{"formula": "WMoSTe3", "sg": "No. 8", "case": "isolated sheet, 1L", "xc": "vdW-DF-cx", "remark": "doubtful", "electron affinity [eV]": 4.15}
{"formula": "SiGe (11-20)", "sg": "No. 164", "case": "d_slab = 11.9 Å, hydrogen termination", "xc": "HSEsol", "electron affinity [eV]": 3.37}
{"formula": "CuPt-ordered GaAlAs2 (11-20)", "sg": "No. 160", "case": "4.1 Å thick film", "xc": "PBE+D3(BJ)", "electron affinity [eV]": 3.68}
{"formula": "brucite (H2MgO2)", "case": "isolated sheet, number of layers: 2", "xc": "rVV10", "electron affinity [eV]": 1.24}
{"formula": "Janus SnSSe", "case": "isolated sheet, 1L", "xc": "PBEsol+D3", "remark": "doubtful", "electron affinity [eV]": 5.35}
{"formula": "Bi4SeTe5", "sg": "Pm", "case": "sheet, 1 layer", "xc": "PBE0@PBE", "remark": "doubtful", "electron affinity [eV]": 4.07}
{"formula": "InGaAsSb (11-20)", "sg": "No. 160", "case": "8.5 Å thick film", "xc": "LDA", "electron affinity [eV]": 4.19}
{"formula": "ZrSiC2 (10-10)", "sg": "No. 186", "case": "8.5 Å thick film", "xc": "PBE0@PBE", "electron affinity [eV]": 2.39}